Computed values

[r²SCAN] trigonal MgSnTeO6 [P312]: V/N = 12 Å3/atom
[GGA-PBEsol] tetragonal TiCu2Ga [P4/mmm]: Debye characteristic temperature from elastic data = 360.4 K
[HSE12] cubic Ta3NbCo4Ge4 [P-43m], uniaxially strained by +0.5% along [110]: calculated smallest valence-to-conduction band gap at the same k-point = 2.155 eV, strain-induced change in total energy = 0.360 meV per atom, σ (uniaxial, tension positive) = 1.550 GPa
[HSE] AgNi2Ga [P4/mmm]: DOS near EF (about ±0.4 eV) = 0.228 states/eV per atom